When the Co_Al defect in AlN (charge +1, spin 5/2, about C3v symmetry, nucleus: N with 4 Al at 1.88 to 1.91 Å, 3.08 Å from the atom with the most spin) is calculated with DFT-HSE06, the a_iso(¹⁴N) is -0.36 MHz, the axial part b of the ¹⁴N hyperfine interaction (A∥ = a_iso + 2b) is 0.14 MHz, the C_Q(¹⁴N) is 0.00 MHz, the atomic spin population (Voronoi partitioning) is 0.003 electrons, the s-orbital spin population in the atom's PAW sphere is -0.001 electrons and the p-projected spin magnetization within the atom's PAW sphere is 0.003 electrons. When Be on B's site next to interstitial H in BN (F-43m) (charge -1, spin 1/2, about C3v symmetry, nucleus: N with 3 B at 1.52 Å and 1 Be at 1.64 Å, 3.13 Å from the atom with the most spin) is calculated with DFT-HSE06 (remark: this charge is never the stable one), the a_iso(¹⁴N) is 8.66 MHz, the axial part b of the ¹⁴N hyperfine interaction (A∥ = a_iso + 2b) is 0.62 MHz, the C_Q(¹⁴N) is -2.08 MHz, the asymmetry parameter of the electric-field-gradient (EFG) tensor is 0.00, the atomic spin population (Voronoi partitioning) is 0.010 electrons and the s-orbital spin population in the atom's PAW sphere is 0.003 electrons. We ran DD-PBE0 on HSE06 geometries on the (Ge_Ga + N_i) complex in GaN (charge +1, spin 1/2, about C1 symmetry, nucleus: N with 1 N at 1.33 Å, 1 Ge at 1.80 Å and 1 Ga at 1.91 Å, part of the defect, 1.33 Å from the atom with the most spin) and found that its a_iso(¹⁴N) is 8.05 MHz, its axial part b of the ¹⁴N hyperfine interaction (A∥ = a_iso + 2b) is 15.9 MHz, its C_Q(¹⁴N) is -4.34 MHz and its atomic spin population (Voronoi partitioning) is 0.293 electrons.